Simulation summary

According to r2SCAN+rVV10, the band of the symmetric B-Cl stretch of Cl bonded to B (mixed with the motion of the slab's own bonds; Si-B stretch of B bonded to two Cl and Si; one mode per cell) at the reacting site after the step Si-H* + BCl3 → Si-BCl2* + HCl on (2×1)-reconstructed Si(100) surface with each dimer atom capped by a single H (1.2 nm² surface cell) (remark: the product may have lower forms) has a mean length of the stretching bonds of 1.750 Å and a Cartesian force constant between the bond's two atoms (along the bond) of 17.1 eV/Å². According to r2SCAN+rVV10, the band of the Si-O stretch of O bonded to Hf and Si (mixed with the motion of the slab's own bonds; one mode per cell) at the reacting site before the step O-H* + O-HfCl3* → (O)2HfCl2* + HCl (earlier: HfCl4 binds at O-H and loses Cl as HCl) on OH-terminated amorphous SiO2 (4.1 OH nm⁻²) (1.5 nm² surface cell) (remark: one small patch, and a learned potential made the glass) has a mean length of the stretching bonds of 1.589 Å, a Cartesian force constant between the bond's two atoms (along the bond) of 29.4 eV/Å² and a share of the named motion in the band of 61 %.